With DD-RSH-CAM, we obtain for Au at the Mg position in ordered Mg0.5Zn0.5O (space group Pmc2_1, No. 26) (alloy with an ordered atomic arrangement) (remark: this method missed its lab check on levels) a photoluminescence linewidth at room temperature for recombination of a valence-band hole with the defect in charge state -1 of 0.60 eV.